Simulation summary

Within DFT (r2SCAN), the 193Ir Mössbauer spectrum of Y3Ir2PtZn3 [P-62m, No. 189] is found to have an Ir quadrupole splitting of 3.65 mm/s, an electric field gradient Vzz at Ir of 23.6 ×10²¹ V/m² and an asymmetry parameter of the electric field gradient at Ir of 0.00. The 193Ir Mössbauer spectrum of CaTiIr2Ge [I-4m2] was studied in DFT (r2SCAN), where its Ir quadrupole splitting equals -4.79 mm/s, its electric field gradient Vzz at Ir equals -29.6 ×10²¹ V/m² and its asymmetry parameter of the electric field gradient at Ir equals 0.55. Within DFT (r2SCAN), the 197Au Mössbauer spectrum of Co6AuP4 [P-6m2, No. 187] is found to have an Au quadrupole splitting of 0.59 mm/s, an electric field gradient Vzz at Au of 5.54 ×10²¹ V/m² and an asymmetry parameter of the electric field gradient at Au of 0.02. Within DFT (r2SCAN), the 193Ir Mössbauer spectrum of NaIrF6 [C2/m, No. 12] is found to have an Ir quadrupole splitting of 7.17 mm/s, an electric field gradient Vzz at Ir of 46.4 ×10²¹ V/m² and an asymmetry parameter of the electric field gradient at Ir of 0.04. Within DFT (r2SCAN), the 197Au Mössbauer spectrum of AuSc7S5 [Cmcm, No. 63] is found to have an Au quadrupole splitting of -2.19 mm/s, an electric field gradient Vzz at Au of -18.6 ×10²¹ V/m² and an asymmetry parameter of the electric field gradient at Au of 0.84. The 197Au Mössbauer spectrum of Sr5AuZn4 [P4/mmm, No. 123] was studied in DFT (r2SCAN), where its Au quadrupole splitting equals -0.61 mm/s, its electric field gradient Vzz at Au equals -5.79 ×10²¹ V/m² and its asymmetry parameter of the electric field gradient at Au equals 0.00. Within DFT (r2SCAN), the 193Ir Mössbauer spectrum of HoIrSi [Pnma, No. 62] is found to have an Ir quadrupole splitting of -2.55 mm/s, an electric field gradient Vzz at Ir of -14.5 ×10²¹ V/m² and an asymmetry parameter of the electric field gradient at Ir of 0.94. The 193Ir Mössbauer spectrum of MgIrF6 [R-3, No. 148] was studied in DFT (r2SCAN), where its Ir quadrupole splitting equals 7.00 mm/s, its electric field gradient Vzz at Ir equals 45.4 ×10²¹ V/m² and its asymmetry parameter of the electric field gradient at Ir equals 0.00. Within DFT (r2SCAN), the 193Ir Mössbauer spectrum of CoNiRhIr [R3m, No. 160] is found to have an Ir quadrupole splitting of 1.24 mm/s, an electric field gradient Vzz at Ir of 8.05 ×10²¹ V/m² and an asymmetry parameter of the electric field gradient at Ir of 0.00. The 197Au Mössbauer spectrum of Sr2Pd3AuSb4 [P-4m2, No. 115] was studied in DFT (r2SCAN), where its Au quadrupole splitting equals -0.37 mm/s, its electric field gradient Vzz at Au equals -3.45 ×10²¹ V/m² and its asymmetry parameter of the electric field gradient at Au equals 0.00. Within r2SCAN+rVV10, the 197Au Mössbauer spectrum of Ca8AuSb5 [I-4] is found to have an Au quadrupole splitting of -0.45 mm/s, an electric field gradient Vzz at Au of -4.22 ×10²¹ V/m² and an asymmetry parameter of the electric field gradient at Au of 0.00. Within DFT (r2SCAN), the 197Au Mössbauer spectrum of Pd2AgAu [R3m, No. 160] is found to have an Au quadrupole splitting of 0.53 mm/s, an electric field gradient Vzz at Au of 4.95 ×10²¹ V/m² and an asymmetry parameter of the electric field gradient at Au of 0.00. The 193Ir Mössbauer spectrum of Ca3IrSn3 [C2/m, No. 12] was studied in DFT (r2SCAN), where its Ir quadrupole splitting equals 2.47 mm/s, its electric field gradient Vzz at Ir equals 15.3 ×10²¹ V/m² and its asymmetry parameter of the electric field gradient at Ir equals 0.54. Within DFT (r2SCAN), the 197Au Mössbauer spectrum of MnPd6Au2 [P-1, No. 2] is found to have an Au quadrupole splitting of 0.53 mm/s, an electric field gradient Vzz at Au of 4.92 ×10²¹ V/m² and an asymmetry parameter of the electric field gradient at Au of 0.38. Within DFT (r2SCAN), the 197Au Mössbauer spectrum of Cr2Pt9Au [P4/mmm, No. 123] is found to have an Au quadrupole splitting of 0.48 mm/s, an electric field gradient Vzz at Au of 4.56 ×10²¹ V/m² and an asymmetry parameter of the electric field gradient at Au of 0.00. Within DFT (r2SCAN), the 197Au Mössbauer spectrum of Sc4AuZn3 [P4/mmm] is found to have an Au quadrupole splitting of 0.10 mm/s, an electric field gradient Vzz at Au of 0.99 ×10²¹ V/m² and an asymmetry parameter of the electric field gradient at Au of 0.00.